A substitutional tin impurity at the bismuth site in bismuth copper selenium oxide (P4/nmm, no. 129) (under the most favorable growth conditions for the defect) was studied in r²SCAN with HSE06 band edges, where its formation energy ΔE<sub>f</sub> with the Fermi level at the center of the bandgap equals 1.14 eV.
Within r²SCAN with HSE06 band edges, a missing arsenic atom in ZnGa<sub>4</sub>As<sub>4</sub>S (R3m, no. 160) (Wyckoff 3a (0, 0, 0.95), at the chemical potential limit that most favors the defect) (remark: further charges may be stable) is found to have a formation energy ΔE<sub>f</sub> with the Fermi level at the center of the bandgap of 2.51 eV.
An isolated Mn solute atom in Nb<sub>5</sub>Te<sub>4</sub> (I4/m, no. 87) was studied in r2SCAN meta-GGA (remark: it replaces Nb), where its heat of solution ΔH<sub>sol</sub> at the solubility limit equals 0.42 eV, its change in volume on solute incorporation equals -0.5 Å³ per solute atom and its solute magnetic moment equals 3.9 μB.
In on Ag's site in AgIn2AsS2 (I-4m2) (in the growth that favours it most) was studied in r²SCAN+rVV10 with HSE06 band edges (remark: further charges may be stable), where its formation energy ΔE<sub>f</sub> with the Fermi level at the center of the bandgap equals -0.22 eV.
The (21-34) surface of In6SbO12 (R-3) (ending in InO3 (out of In4SbO6) over InO (out of InO3), 2 O (out of InO3), In3SbO3 (out of In4SbO6) and InO3) was studied in r2SCAN meta-GGA, where its workfunction equals 6.5 eV.
A missing tin atom in BaSrSn<sub>2</sub>Se<sub>4</sub> (P2/m, no. 10) (Wyckoff position 1f (0, 0.5, 0.5), growth conditions most favorable for the defect) was studied in r²SCAN+rVV10 with HSE06 band edges (remark: further charges may be stable; By its imaginary polar vibration the perfect crystal would distort at 0 K, and these numbers are for the undistorted form), where its defect formation energy ΔH<sub>D</sub>,q (q = -1, E<sub>F</sub> = E<sub>V</sub>) equals 1.45 eV and its defect formation energy ΔH<sub>D</sub>,q (q = -2, E<sub>F</sub> = E<sub>V</sub>) equals 1.57 eV.
A substitutional lanthanum impurity at the barium site in witherite (barium carbonate) (Pnma, no. 62) was studied in r²SCAN with HSE06 band edges (remark: further charges may be stable), where its N<sub>unpaired</sub> (q = +1) equals 0.00 and its N<sub>unpaired</sub> (q = 0) equals 1.
A substitutional magnesium impurity at the indium site in chalcopyrite copper indium ditelluride (under the most favorable growth conditions for the defect) was studied in r²SCAN+rVV10 with HSE06 band edges, where its defect formation energy ΔH<sub>D</sub>,q (q = 0, E<sub>F</sub> = E<sub>V</sub>) equals 0.51 eV and its defect formation energy ΔH<sub>D</sub>,q (q = -1, E<sub>F</sub> = E<sub>V</sub>) equals 0.55 eV.
Within r2SCAN meta-GGA, magnetoplumbite-type strontium dodecaaluminate(10-10) (outermost layer Sr (out of SrAl<sub>6</sub>O<sub>2</sub>), subsurface O, a half-occupied layer of O, Al<sub>6</sub>O<sub>2</sub> (out of SrAl<sub>6</sub>O<sub>2</sub>) and 2 O) is found to have an offset of occupied surface levels above the VB edge of 0.78 eV, an E<sub>CBM</sub> − E<sub>SS</sub> (lowest unoccupied surface state) of 1.13 eV and a mean in-plane tensile surface stress of 2.8 N/m.
A substitutional fluorine impurity at the sulfur site in molybdenum sulfoselenide (P-3m1, no. 164) was studied in HSE06 hybrid DFT, where its (+/0) defect level above the top of the valence band equals 0.42 eV and its donor ionization energy (+/0) equals 0.88 eV.
Within HSE06 hybrid DFT, the lithium interstitial complexed with a substitutional zirconium impurity at the hafnium site in m-hafnium(IV) oxide is found to have a pairing energy for Fermi level at the host's own trapped hole's level (positive = bound) of 0.01 eV and a pairing energy for Fermi level in the middle of the gap (positive = bound) of 0.01 eV.
Within HSE06 hybrid DFT, Zn vacancy in CaZn2Sb2 (P-3m1) is found to have an acceptor ionization energy (0/−) of 0.00 eV, a (0/−) defect level below the bottom of the conduction band of 0.50 eV, a (−/2−) defect level above the top of the valence band of 0.04 eV and a (−/2−) defect level below the bottom of the conduction band of 0.47 eV.
Within CCSD(T) embedded in RPA+, interstitial gallium diffusion in elemental silicon (diamond-cubic, q = +1) (remark: The program warned of embedding_orbital_count_uncertain) is found to have a migration barrier in all three dimensions of 1.33 eV.
Mg<sub>2</sub>TeSe(101) (I-42d, no. 122) (outermost layer a half-occupied layer of Te, subsurface Mg, from the bulk band edges) was studied in HSE06 hybrid DFT, where its conduction band minimum below the vacuum level equals 3.4 eV.
In on Zn's site in wurtzite ZnO (P63mc) was studied in HSE06 hybrid DFT (remark: shallow levels aren't counted), where its stable charge state for all Fermi levels in the gap equals 1 e.
Within r2SCAN meta-GGA, the (100) surface of Nb2Pd3S8 (Pbam) (ending in S over Pd, S, S, Nb and S, from the bulk band edges) is found to have a conduction band minimum below the vacuum level of 4.9 eV.
Ba<sub>5</sub>Sb<sub>4</sub>(201) (Cmce, no. 64) (outermost layer a half-occupied layer of Ba, subsurface Ba and 2 Sb) was studied in r²SCAN+rVV10, where its mean in-plane tensile surface stress equals 0.1 N/m.
Within r2SCAN meta-GGA, iridium(IV) fluoride (Fdd2, no. 43) is found to have an E<sub>form</sub> of -1.6 eV per atom.
Within r2SCAN meta-GGA, Y<sub>2</sub>Sc<sub>3</sub>Rh<sub>2</sub>(010) (C2/m, no. 12) (outermost layer Y<sub>2</sub>Sc<sub>3</sub>Rh<sub>2</sub>, subsurface Y<sub>2</sub>Sc<sub>3</sub>Rh<sub>2</sub>) is found to have a surface energy γ of 1.2 J/m^2.
Within r2SCAN meta-GGA, the (100) surface of Nb3SiC (Cmcm) (ending in Nb3SiC over Nb3SiC) is found to have a mean in-plane tensile surface stress of 1.6 N/m.
Within r2SCAN meta-GGA, LiLa<sub>2</sub>HO<sub>3</sub>(011) (Immm, no. 71) (outermost layer a half-occupied layer of LiH, subsurface O) is found to have a surface energy γ of 0.9 J/m^2.
Within r²SCAN+U+rVV10, Cr<sub>3</sub>(PO<sub>4</sub>)<sub>4</sub> (Cccm, no. 66) is found to have a work function W of the 2D sheet of 8.96 eV, a net magnetic moment of the monolayer of 6 μB per formula unit, an out-of-plane distance between a layer's outermost nuclei of 8.83 Å, a layer strain upon isolation from the bulk of 0.0 %, an interlayer spacing in the crystal of 9.43 Å and a minimum interlayer atom–atom distance of 2.97 Å.
A neutral Ti vacancy in SrTiO3 (P4mm) (Ti-rich) was studied in r2SCAN meta-GGA, where its E<sub>f</sub> equals 14.4 eV.
A missing barium atom in Ba<sub>2</sub>TiSi<sub>2</sub>O<sub>8</sub> (P4bm, no. 100) was studied in DD-RSH-CAM (remark: further charges may be stable), where its (0/2−) defect level above the top of the valence band equals 2.90 eV and its (0/2−) defect level below the bottom of the conduction band equals 5.49 eV.
Within r²SCAN with HSE06 band edges, N on O's site in beta-MgMoO4 (C2/m) (site 4i at 0.14 0 0.04, in the growth that favours it most) is found to have a defect formation energy ΔH<sub>D</sub>,q (q = +1, E<sub>F</sub> = E<sub>V</sub>) of 3.01 eV, a defect formation energy ΔH<sub>D</sub>,q (q = 0, E<sub>F</sub> = E<sub>V</sub>) of 3.92 eV and a defect formation energy ΔH<sub>D</sub>,q (q = -1, E<sub>F</sub> = E<sub>V</sub>) of 5.90 eV.
Within r2SCAN meta-GGA, K<sub>2</sub>LiAlH<sub>6</sub>(0001) (R-3m, no. 166) (outermost layer a half-occupied layer of Li, subsurface K and, on the other side, outermost layer a half-occupied layer of Li, subsurface KH<sub>3</sub>) is found to have a mean specific surface energy of 0.50 J/m^2, an E<sub>CBM</sub> − E<sub>SS</sub> (lowest unoccupied surface state) of 1.19 eV and an average isotropic surface stress (positive = tensile) of -0.2 N/m.
S vacancy in bismuthinite (Bi2S3) (Pnma) (site 4c at 0.21 0.25 0.31) was studied in DD-RSH-CAM (remark: further charges may be stable), where its (2+/0) defect level above the top of the valence band equals 1.58 eV and its (2+/0) defect level below the bottom of the conduction band equals 0.35 eV.
Within HSE06 hybrid DFT, a missing hydrogen atom in CaBr<sub>2</sub>·6H<sub>2</sub>O (P321, no. 150) (6g site at (0.1, 0.42, 0.1)) (remark: further charges may be stable) is found to have a (+/−) defect level above the top of the valence band of 1.18 eV and a (+/−) defect level below the bottom of the conduction band of 4.19 eV.
Within r2SCAN meta-GGA, a neutral missing magnesium atom in magnesium metaphosphate (C2/c, no. 15) (Mg-rich chemical potential, lattice site 4c, frac. coords. [0.25, 0.25, 0]) is found to have an E<sub>f</sub> of 11.5 eV.
The (01-12) surface of MgSn(BO3)2 (R-3) (ending in half a plane of B2O2 over 2 O) was studied in r2SCAN meta-GGA, where its surface relaxation Δz of the outer B atoms (relative to the slab center, outward positive) equals -0.55 Å and its surface relaxation Δz of the outer O atoms (relative to the slab center, outward positive) equals -0.16 Å.
A substitutional oxygen impurity at the phosphorus site in WZ indium monophosphide was studied in r²SCAN+rVV10 with HSE06 band edges, where its (+/0) defect level above the top of the valence band equals 1.04 eV, its donor ionization energy (+/0) equals 0.44 eV, its acceptor ionization energy (0/−) equals 1.37 eV and its (0/−) defect level below the bottom of the conduction band equals 0.11 eV.
Th<sub>5</sub>Bi<sub>3</sub>(0001) (P6<sub>3</sub>/mcm, no. 193) (outermost layer a half-occupied layer of Th, subsurface Th<sub>3</sub>Bi<sub>3</sub>) was studied in r²SCAN+rVV10, where its mean in-plane tensile surface stress equals 1.6 N/m.